First-principles data

With PBE0-D3(BJ), we obtain for the gas-phase reaction Co(dmamp)3 → Co(dmamp)2 + dmamp (dmamp: 1-dimethylamino-2-methyl-2-propoxo) (remark: a ground state's spin is unsure) a reactant Co-O distance to the leaving group of 1.785 Å, a reactant Co-N distance to the leaving group of 4.705 Å, a Wiberg-Mayer bond order to the leaving group (total) of 0.68, an inverse compliance constant of the breaking bond of 300 N/m, a QTAIM charge of the leaving ligand in the reactant of -0.57 e and a De to unrelaxed fragments of 325 kJ/mol.